DFT results

r²SCAN run on Rh3Ba5N3 (space group P-62m, no. 189) finished: electric field gradient Vzz at Rh = -13.1 ×10²¹ V/m², rhodium electric field gradient (EFG) asymmetry parameter = 0.21, electric field gradient Vzz at N = -4.10 ×10²¹ V/m², nitrogen electric field gradient (EFG) asymmetry parameter = 0.52, abs(CQ) for N = 2.03 MHz, highest zero-field quadrupole resonance frequency of the N nuclei = 1.79 MHz
r²SCAN+U run on MgFe3O(PO4)3 (space group P21/m) finished: electric field gradient Vzz at Mg = -1.54 ×10²¹ V/m², magnesium electric field gradient (EFG) asymmetry parameter = 0.11, abs(CQ) for Mg = 7.42 MHz, highest zero-field quadrupole resonance frequency of the Mg nuclei = 2.22 MHz
r²SCAN+rVV10 run on KBiSn2F8 (space group P2/m) finished: electric field gradient Vzz at K = -1.66 ×10²¹ V/m², potassium electric field gradient (EFG) asymmetry parameter = 0.31, abs(CQ) for K = 2.42 MHz, highest zero-field quadrupole resonance frequency of the K nuclei = 1.23 MHz, electric field gradient Vzz at Bi = -33.4 ×10²¹ V/m², bismuth electric field gradient (EFG) asymmetry parameter = 0.20
r²SCAN run on MoNb15O40F (space group C2, no. 5) finished: electric field gradient Vzz at Mo = 6.58 ×10²¹ V/m², molybdenum electric field gradient (EFG) asymmetry parameter = 0.25, abs(CQ) for Mo = 3.50 MHz, highest zero-field quadrupole resonance frequency of the Mo nuclei = 1.04 MHz, electric field gradient Vzz at F = 9.28 ×10²¹ V/m², fluorine electric field gradient (EFG) asymmetry parameter = 0.30
r²SCAN+rVV10 run on Sc2HgSe4 (space group Fd-3m, no. 227) finished: electric field gradient Vzz at Hg = 0.00 ×10²¹ V/m², electric field gradient Vzz at Sc = -0.084 ×10²¹ V/m², scandium electric field gradient (EFG) asymmetry parameter = 0.00, abs(CQ) for Sc = 0.449 MHz, highest zero-field quadrupole resonance frequency of the Sc nuclei = 0.096 MHz, electric field gradient Vzz at Se = 16.0 ×10²¹ V/m²
r²SCAN run on Zr2PdGe2 (space group C2/m) finished: electric field gradient Vzz at Pd = -2.75 ×10²¹ V/m², palladium electric field gradient (EFG) asymmetry parameter = 0.75, abs(CQ) for Pd = 43.8 MHz, highest zero-field quadrupole resonance frequency of the Pd nuclei = 12.1 MHz
r²SCAN+rVV10 run on NaPbAuS2 (space group P2/c) finished: electric field gradient Vzz at S = 6.86 ×10²¹ V/m², sulfur electric field gradient (EFG) asymmetry parameter = 0.54, abs(CQ) for S = 11.5 MHz, highest zero-field quadrupole resonance frequency of the S nuclei = 6.03 MHz
r²SCAN run on SnInP14 (space group Pnma, no. 62) finished: electric field gradient Vzz at In = -6.64 ×10²¹ V/m², indium electric field gradient (EFG) asymmetry parameter = 0.70, abs(CQ) for In = 124 MHz, highest zero-field quadrupole resonance frequency of the In nuclei = 19.8 MHz, electric field gradient Vzz at Sn = -18.6 ×10²¹ V/m², tin electric field gradient (EFG) asymmetry parameter = 0.17